1. Sr2CuO3 [Immm]: r2SCAN+rVV10 electronic density of states near the Fermi level (within about 0.4 eV) 0.122 states/eV per atom
2. In6GaAs2Sb5 [R3m], Al substituting for In (site 4 of 6), 16.7% Al: DFT-r2SCAN calculated energy separation between the highest filled and lowest empty states 0.000 eV
3. rhombohedral Zn$_{4}$AgAu$_{2}$ [R$\bar{3}$m]: MACE-MPA-0 (machine-learned potential) lowest zone-center optical phonon frequency (negative if imaginary) 31.93 cm-1
4. orthorhombic PtIr$_{5}$ [Cmmm]: HSEsol calculated energy band gap 0.00 eV